Computed values

When AlTaO4 (space group Pbcn) is calculated with r2SCAN meta-GGA, the effective mass of electrons along the crystallographic c axis is 0.79 m_0, the electron effective mass along a is 1.3 m_0 and the conduction-band effective mass along b is 1.6 m_0.